Computed values

triclinic Pd2NiPt6Co3 (space group P-1, triclinic); MACE-MPA-0 (machine-learned potential); formation energy -0.03 eV per atom
rhombohedral Bi2Au3K2Cs (space group R-3m, rhombohedral); DFT (r2SCAN); formation energy -0.47 eV per atom